HISS+SOC run on Si4GeSn3 [No. 38] finished: computed band gap = 0.37 eV